DFT results

| formula | space group | theory | calculated band gap [eV] |
|---|---|---|---|
| SiH₃Br | Cmc2₁ | DFT-HSE06 | 5.96 |
| Tl₃Ge₂F₁₁ | P1̄ | DFT-r2SCAN | 5.15 |
| SnKF₄ | P4/mmm | DFT-PBE | 0.00 |
| UNCl₃ | Cmcm | r²SCAN+rVV10 | 1.60 |